Calculated properties

BiI3 (space group P-31m, no. 162) | r2SCAN+rVV10 | c_V(298 K) 0.167 J/g·K
Mg2ZnTeO6 (space group R3, no. 146) | r2SCAN | c_V(298 K) 0.543 J/g·K